Compound, Symmetry, System, Theory, Remark, Principal ¹⁷O hyperfine value (smallest in size) [MHz], Principal ¹⁷O hyperfine value (middle in size) [MHz], Principal ¹⁷O hyperfine value (largest in size) [MHz], Core-polarization part of the isotropic ¹⁷O hyperfine coupling [MHz]
A-type lanthanum oxide, -, "Sb replacing La, charge +1, spin 1/2, about C3v symmetry, nucleus: O with 1 Sb at 1.99 Å and 3 La at 2.53 to 2.66 Å, 1.99 Å from the atom with the most spin, mean of 3 alike", HSE06, this charge is never the stable one, -31.6, -32.2, -111, 22.0
ordered Hf₀.₅Zr₀.₅O₂, Pc, "interstitial H next to Sr replacing Hf, polar orthorhombic phase, Hf and Zr in alternate (001) planes, charge 0, spin 1/2, about C1 symmetry, nucleus: O with 1 O at 2.08 Å, 1 Hf at 2.09 Å, 1 Zr at 2.10 Å and 1 Sr at 2.32 Å, with the most spin", HSE06, this charge is never the stable one, 39.6, 40.6, -250, 83.0
bixbyite indium oxide, Ia3̄, "Cd replacing In, charge +1, spin 1, on the In site with 6 O at a mean 2.19 Å, about C2 symmetry, nucleus: O with 1 Cd at 2.15 Å and 3 In at 2.18 to 2.21 Å, 2.84 Å from the atom with the most spin, mean of 2 alike", HSE06, "a lower, rearranged state exists", 1.61, 2.23, -24.1, 7.76
hafnon (hafnium silicate), -, "O vacancy next to Ti replacing Hf, charge +1, spin 1/2, about Cs symmetry, nucleus: O with 1 Si at 1.62 Å, 1 Ti at 2.07 Å and 1 Hf at 2.29 Å, 2.07 Å from the atom with the most spin, mean of 2 alike", HSE06, -, 3.96, 5.35, 6.21, -0.49
ZnO (zinc oxide), -, "S replacing O next to N replacing O, charge 0, spin 1/2, about Cs symmetry, nucleus: O with 4 Zn at 1.97 to 1.99 Å, 3.13 Å from the atom with the most spin, mean of 2 alike", HSE06, -, -4.53, -4.63, -19.3, 4.02
quartz (silica), P3₂21, "Sn replacing Si next to S replacing O, charge -1, spin 1/2, about C1 symmetry, nucleus: O with 1 Si at 1.57 Å and 1 Sn at 2.00 Å, 2.0 Å from the atom with the most spin", HSE06, -, -14.7, -15.0, -19.5, 0.43
θ-alumina, C2/m, "interstitial H next to Si replacing Al, charge +1, spin 1/2, on the Al site with 4 O at a mean 1.77 Å, about C1 symmetry, nucleus: O with 1 Si at 1.66 Å and 2 Al at 1.91 to 1.96 Å, 2.16 Å from the atom with the most spin", HSE06, this charge is never the stable one, -43.6, -43.8, -73.8, 7.16
argutite (germanium dioxide), -, "Fe replacing Ge, charge -1, spin 5/2, about D2h symmetry, nucleus: O with 2 Ge at 1.84 to 1.85 Å and 1 Fe at 1.96 Å, 1.96 Å from the atom with the most spin, mean of 4 alike", HSE06, -, -9.35, -12.2, -18.4, 2.77
C-type yttrium oxide, -, "Y vacancy next to an O vacancy, charge -2, spin 1/2, on the Y site with 6 O at a mean 2.28 Å, about C1 symmetry, nucleus: O with 4 Y at 2.23 to 2.38 Å, 2.25 Å from the atom with the most spin", HSE06, -, -7.57, -7.63, -11.8, 0.95
monoclinic hafnium oxide, P2₁/c, "Pd replacing Hf, charge -1, spin 1/2, about C1 symmetry, nucleus: O with 1 Pd at 1.97 Å and 2 Hf at 2.05 to 2.07 Å, 1.97 Å from the atom with the most spin", HSE06, -, -6.08, -6.29, -16.2, 1.89
MgO (magnesium oxide), -, "Ti replacing Mg next to F replacing O, charge +1, spin 1, about C4v symmetry, nucleus: O with 5 Mg at 2.09 to 2.14 Å and 1 Ti at 2.13 Å, 2.13 Å from the atom with the most spin, mean of 4 alike", HSE06, -, 2.84, -3.23, 3.53, 0.71
rutile SnO2, P42/mnm, "N on O's site next to N on O's site, charge 0, spin 1, about C2h symmetry, nucleus: O with 3 Sn at 2.06 to 2.08 Å, 2.92 Å from the atom with the most spin, mean of 4 alike", HSE06, -, -0.17, 0.55, -5.17, 1.39